Simulation summary

NbO2 (C2/m) by DFT-r2SCAN → density of states N(E) averaged over approximately E_F ± 0.4 eV 0.266 states/eV per atom, isotropic shear modulus μ (Hill approximation) 59.40 GPa, aggregate Young's modulus Y (VRH) 160.8 GPa, energy relative to the I41/a phase 43.70 meV/atom, polycrystalline Poisson's ratio ν (Hill average) 0.353, aggregate compressional wave velocity V_P 7.159 km/s [measured: NbO2 (tetragonal, I41/a): shear modulus = 97.19 GPa (296 K, Hill average from single-crystal constants, ultrasonic pulse), Poisson's ratio = 0.319 (296 K, Hill average from single-crystal constants, ultrasonic pulse), longitudinal speed of sound = 7.877 km/s (298 K, Hill average from single-crystal constants, ultrasonic pulse)]
Au3PdNaC6N6 (P312), pressurized to 16 GPa by DFT-r2SCAN (remark: doubtful: the average over energy may be far from the value at the Fermi level itself, and can even change the other way) → density of states N(E) averaged over approximately E_F ± 0.4 eV 0.331 states/eV per atom
SrTaO3 (I4/mcm) by DFT-r2SCAN → density of states N(E) averaged over approximately E_F ± 0.4 eV 0.238 states/eV per atom
NiFe2B (Pnma), applied [001]–[100] shear of +1.5% by DFT-PBEsol → density of states N(E) averaged over approximately E_F ± 0.4 eV 0.881 states/eV per atom, electron spin polarization in an energy window around E_F -13.86 %, largest atomic spin magnetic moment 1.836 Bohr magnetons, strain energy E_s 0.680 meV/atom, shearing stress 1.570 GPa
Co21Mn2B6 (Fm-3m), (001)-plane biaxial strain: -0.75% by DFT-PBEsol → density of states N(E) averaged over approximately E_F ± 0.4 eV 1.219 states/eV per atom, electron spin polarization in an energy window around E_F -18.04 %, largest atomic spin magnetic moment 2.271 Bohr magnetons, strain energy E_s 1.323 meV/atom, mean in-plane stress σ_∥ (positive = tensile) -3.207 GPa
CoRbF3 (P4/mmm) by DFT (LDA) → density of states N(E) averaged over approximately E_F ± 0.4 eV 0.719 states/eV per atom, largest atomic spin magnetic moment 2.560 Bohr magnetons [measured: CoRbF3 (phase not stated): ordered moment = 3 μB (for Co, 4.2 K)]
CrV2CN2 (Fmmm), +1% biaxial strain in the (001) plane, other dimensions held by DFT-HSE06 → density of states N(E) averaged over approximately E_F ± 0.4 eV 0.208 states/eV per atom, electron spin polarization in an energy window around E_F 10.14 %, largest atomic spin magnetic moment 2.137 Bohr magnetons
TiMo3Se4Te4 (Pm) by DFT-HSE06 → density of states N(E) averaged over approximately E_F ± 0.4 eV 0.188 states/eV per atom
PbSi5Ge6 (P3m1) by HISS+SOC → density of states N(E) averaged over approximately E_F ± 0.4 eV 0.105 states/eV per atom
BaPdAgBiSb (Pma2), at 4.5 GPa by DFT-PBEsol → density of states N(E) averaged over approximately E_F ± 0.4 eV 0.368 states/eV per atom
Cr8WTaHf2 (P-4m2) by AM05 → density of states N(E) averaged over approximately E_F ± 0.4 eV 0.911 states/eV per atom
InSb (Cmcm), pressurized to 4 GPa by DFT-HSE06 → density of states N(E) averaged over approximately E_F ± 0.4 eV 0.277 states/eV per atom
SnSc3O2 (P63/mmc), applied [0001]–[1-100] shear of +2.25% by TM → density of states N(E) averaged over approximately E_F ± 0.4 eV 0.474 states/eV per atom
Al6Te7Se (Pm), at 1 GPa by vdW-DF-cx (remark: doubtful: the average over energy may be far from the value at the Fermi level itself, and can even change the other way) → density of states N(E) averaged over approximately E_F ± 0.4 eV 0.195 states/eV per atom
CoAg2Ru2 (R3m), 120° spin spiral by WC → density of states N(E) averaged over approximately E_F ± 0.4 eV 0.941 states/eV per atom, largest atomic spin magnetic moment 1.645 Bohr magnetons, total energy relative to the calculation initialised with parallel magnetic moments -1.031 meV per Co atom
Nb4Ta2As3Sb3 (Cm) by DFT-r2SCAN → density of states N(E) averaged over approximately E_F ± 0.4 eV 0.311 states/eV per atom
In7Ag2LaCa2 (R-3m) by DFT-PBEsol → density of states N(E) averaged over approximately E_F ± 0.4 eV 0.431 states/eV per atom
PtPd4Mn (C2/m), (001)-plane biaxial strain: +3% by PBEsol+SOC → density of states N(E) averaged over approximately E_F ± 0.4 eV 1.078 states/eV per atom, largest atomic spin magnetic moment 3.860 Bohr magnetons, maximum on-site orbital magnetic moment (absolute value) 0.032 Bohr magnetons
Sn4Cu4La3 (I-43m), constrained to the La3Cu4Ga4 lattice by DFT-r2SCAN → density of states N(E) averaged over approximately E_F ± 0.4 eV 0.542 states/eV per atom
Ga8N7Sb (I-42m) by DFT-r2SCAN → density of states N(E) averaged over approximately E_F ± 0.4 eV 0.086 states/eV per atom
D024 Pt3Ti, (10-10)-plane biaxial strain: +1% by mBEEF → density of states N(E) averaged over approximately E_F ± 0.4 eV 0.504 states/eV per atom
Sn3Zn3Se5Te (P4mm) by DFT-r2SCAN → density of states N(E) averaged over approximately E_F ± 0.4 eV 0.175 states/eV per atom
Ag3GeS4 (Pmn21) by DFT (LDA) → density of states N(E) averaged over approximately E_F ± 0.4 eV 0.595 states/eV per atom
Zn2CuPdSr4 (P-6m2) by DFT-HSE06 → density of states N(E) averaged over approximately E_F ± 0.4 eV 0.586 states/eV per atom
MnHf2CrZr2 (Cmcm), constrained to the Zr2CrTi2Mn lattice by HISS (remark: doubtful: it relaxed to a cell whose proportions differ from the given one's by over 8%) → density of states N(E) averaged over approximately E_F ± 0.4 eV 0.514 states/eV per atom
Zr4GeSSe9 (Cm) by DFT (LDA) → density of states N(E) averaged over approximately E_F ± 0.4 eV 0.246 states/eV per atom
In3Pt12Fe (P4/mmm) by mBEEF → density of states N(E) averaged over approximately E_F ± 0.4 eV 0.640 states/eV per atom, electron spin polarization in an energy window around E_F 4.03 %, largest atomic spin magnetic moment 3.624 Bohr magnetons
ordered Ba0.5Sr0.5Ga (P21/m) by DFT-PBEsol → density of states N(E) averaged over approximately E_F ± 0.4 eV 0.768 states/eV per atom
RhNb (Pmma) by HSEsol → density of states N(E) averaged over approximately E_F ± 0.4 eV 0.687 states/eV per atom
Zr7HfC4As (R3m) by DFT (LDA) → density of states N(E) averaged over approximately E_F ± 0.4 eV 0.442 states/eV per atom
Ta2TiCo9 (R3m) by DFT-PBEsol → density of states N(E) averaged over approximately E_F ± 0.4 eV 1.293 states/eV per atom
Zn4Pd4La3 (Immm) by OFR2 → density of states N(E) averaged over approximately E_F ± 0.4 eV 0.539 states/eV per atom